Calculated properties

r2SCAN+rVV10 predicts that Ti on Mo's site beside O on S's site in free-standing monolayer 2H-MoS2 (remark: not checked against measurements) has a formation energy when neutral (from hcp Ti, O2 gas, bcc Mo and α-S) of -2.01 eV.